{"compound": "OH-terminated α-cristobalite SiO2(101) with 4.9 single Si-OH groups per nm²", "system": "band of the C-C stretch of CH bonded to two C and Hf (mixed with the rock of CH3 bonded to N; the lower in wavenumber of 2 such; one mode per cell) at the reacting site before the step O-Hf(C5H5)(NMe2)2* → O-HfH(C5H5)(NMe2)* + MeN=CH2 (earlier: HfCp(NMe2)3 binds at O-H and loses NMe2 as HNMe2), simulation cell of 1.6 nm²", "method": "r2SCAN+rVV10", "remark": "such values missed their lab check in r2SCAN+rVV10", "harmonic wavenumber [cm-1]": 1148, "harmonic wavenumber with D in place of H [cm-1]": 1089}
{"compound": "dangling bond on a silicon atom with two Si and one O nearest neighbors, in the vicinity of the Al2O3/Si(001) interface", "system": "0.6 Å into the Si from interface 1, the upper (001) face of Si against Al2O3, total charge 0, reaction: Si• + H2S → Si-SH + H", "method": "RPBE", "remark": "one path at one site in one model; the bonds that change differ from those named; the released atom ends up bonded, not free; only one step of a longer route, starting from an intermediate; not checked against measurements", "energy of the transition state relative to the neutral dangling bond alone and H2S in the gas [eV]": 1.78, "energy of the final state relative to the neutral dangling bond alone and H2S in the gas [eV]": 1.69}
{"compound": "HfO2", "space_group": "Pca21, No. 29", "system": "Si-vacancy pair (SiHf–VO), charge +1, spin 1/2, on the O site with 4 Hf at a mean 2.18 Å, about C1 symmetry, nucleus: Hf with 6 O at 2.02 to 2.26 Å, with the most spin", "method": "r2SCAN on HSE06 geometries", "remark": "the electron may be partly the host's own", "net spin on the atom (in its Voronoi cell) [electrons]": 0.297}
{"compound": "Nb", "space_group": "Im-3m", "method": "r2SCAN + spin-orbit coupling + Boltzmann transport", "remark": "the phonons aren't converged", "phonon-limited resistivity at 295 K [μΩ cm]": 19.5, "phonon-limited resistivity at 373 K [μΩ cm]": 24.9}